Q: What does MACE-MPA-0 (machine-learned potential) give for tetragonal K₂PdF₄ (potassium tetrafluoropalladate(II)) in I4/mmm (remark: without LO-TO splitting)?
A: The highest zone-center phonon frequency is 448 cm⁻¹.

Q: What does r2SCAN+D4 give for trigonal La₂O₃ (lanthanum sesquioxide) in P3̄m1 (+1.2% biaxial strain in the (10-10) plane)?
A: The lowest optical phonon at the zone centre (negative if imaginary) is 101.0 cm⁻¹.

Task: estimate the LAK result for hexagonal CoTe (cobalt monotelluride) in P6₃/mmc (at 2 GPa).
Answer: density of states within about 0.2 eV of the Fermi level 0.592 states/eV per atom and mean Fermi velocity 3.523 10⁵ m/s

In the lab, Mn3GaN (Pm-3m) shows an ordered moment of 2.34 μB (cubic, for Mn, 4.2 K).
Task: estimate the WC result for cubic Mn₃GaN (manganese gallium nitride) in Pm3̄m.
Answer: density of states within about 0.2 eV of the Fermi level 0.649 states/eV per atom, spin polarisation near the Fermi level -27.27 % and largest spin moment on one atom 0.900 μB

Task: estimate the GFN1-xTB (tight binding) result for tetragonal Al₆P₅As in P4̄m2 (at 3 GPa).
Answer: volume 21 Å³ per atom

Task: estimate the PET-OMat-S (machine-learned potential) result for trigonal titanium chromium aluminum carbide TiCr₃Al₂C₂ in P3m1.
Answer: volume 12 Å³ per atom

Task: estimate the r2SCAN result for ErSi2 in P6/mmm (remark: doubtful).
Answer: density of states within about 0.2 eV of the Fermi level 1.261 states/eV per atom, mean Fermi velocity 3.056 10⁵ m/s and spin polarisation near the Fermi level -57.84 %

Task: estimate the SevenNet-l3i5 (machine-learned potential) result for monoclinic hafnium zirconium oxide Hf₃ZrO₈ in C2/c.
Answer: transverse speed of sound in a polycrystal 2.122 km/s and elastic Debye temperature 317.3 K